Simulation summary

At the anisotropic Eliashberg theory in PBEsol level, Ti5Sn2H8 [P4/mmm] shows a superconducting temperature by anisotropic Eliashberg theory of 0.8 K.
At the HSE06 level, C$_4$H$_4$BBr [P2$_1$2$_1$2, #18] shows a calculated least direct gap of 2.60 eV.